Calculations on GeSb2S4 (R-3m) (ε_biax = +0.5% in the (0001) plane) with optB86b-vdW yield a density of states within about 0.2 eV of the Fermi energy of 0.390 states/eV per atom.
With GGA-PBE, we obtain for W3Re (R-3m) (with the lattice vectors of W3Mn) a density of states within about 0.2 eV of the Fermi energy of 0.684 states/eV per atom and a mean Fermi velocity ⟨v_F⟩ of 6.762 10⁵ m/s.
Calculations on YSc (P-6m2) (ε_biax = -2.4% in the (0001) plane) with GGA-PBEsol yield a density of states within about 0.2 eV of the Fermi energy of 2.026 states/eV per atom, a mean Fermi velocity ⟨v_F⟩ of 2.172 10⁵ m/s, an E_strained − E_unstrained of 10.94 meV atom⁻¹ and a mean biaxial stress (tension positive) of -2.546 GPa.
Calculations on TiGeSi (C2/c) with GGA-PBEsol yield a density of states within about 0.2 eV of the Fermi energy of 0.360 states/eV per atom.